MnP-type platinum monosilicide, +1.5% equibiaxial strain in (100) by HSE06 (remark: without LO-TO splitting) → maximum zone-center phonon frequency (no LO-TO splitting) 410 cm^-1
Mo2Sn3Sb (space group No. 42) by PBEsol (remark: without LO-TO splitting) → maximum zone-center phonon frequency (no LO-TO splitting) 224 cm^-1
Ag3SbO4 (space group No. 218), +2% axial strain in the [110] direction by HSE06 (remark: without LO-TO splitting) → maximum zone-center phonon frequency (no LO-TO splitting) 719 cm^-1
magnesium boronitride (space group No. 123), at a pressure of 15 GPa by PET-OMAD-S (machine-learned potential) (remark: without LO-TO splitting) → maximum zone-center phonon frequency (no LO-TO splitting) 1817 cm^-1
Hg4Se3S (space group No. 38), at a pressure of 2 GPa by r2SCAN (remark: without LO-TO splitting) → maximum zone-center phonon frequency (no LO-TO splitting) 256 cm^-1
Na2CdZnP2 (space group P-6m2) by PET-OMat-S (machine-learned potential) (remark: without LO-TO splitting) → maximum zone-center phonon frequency (no LO-TO splitting) 328 cm^-1
Cs3RbS2 (space group No. 115), at a pressure of 1 GPa by r2SCAN (remark: without LO-TO splitting) → maximum zone-center phonon frequency (no LO-TO splitting) 189 cm^-1
Rb2Li2SrP2 (space group No. 166) by PBEsol (remark: without LO-TO splitting) → maximum zone-center phonon frequency (no LO-TO splitting) 357 cm^-1
CsHgBiF6 (space group No. 149) by r2SCAN (remark: without LO-TO splitting) → maximum zone-center phonon frequency (no LO-TO splitting) 415 cm^-1
MnOsAl (space group No. 129), +2% axial strain in the [100] direction by PBEsol (remark: without LO-TO splitting) → maximum zone-center phonon frequency (no LO-TO splitting) 384 cm^-1
Ti3Pt4 (space group No. 139), -1.6% axial strain in the [100] direction by HSE06 (remark: without LO-TO splitting) → maximum zone-center phonon frequency (no LO-TO splitting) 286 cm^-1
α-Ti (space group P63/mmc), +1.5% shear strain between [11-20] and [1-100] by LDA (remark: without LO-TO splitting) → maximum zone-center phonon frequency (no LO-TO splitting) 214 cm^-1
Ti3NbNi2 (space group No. 42) by PBEsol (remark: without LO-TO splitting) → maximum zone-center phonon frequency (no LO-TO splitting) 319 cm^-1
CuZr2Sb3 (space group P-4m2) by PBEsol (remark: without LO-TO splitting) → maximum zone-center phonon frequency (no LO-TO splitting) 210 cm^-1
MgLa2VO6 (space group No. 148) by PET-OMat-S (machine-learned potential) (remark: without LO-TO splitting) → maximum zone-center phonon frequency (no LO-TO splitting) 684 cm^-1
SrCuSn (space group P63/mmc) by optB88-vdW (remark: without LO-TO splitting) → maximum zone-center phonon frequency (no LO-TO splitting) 177 cm^-1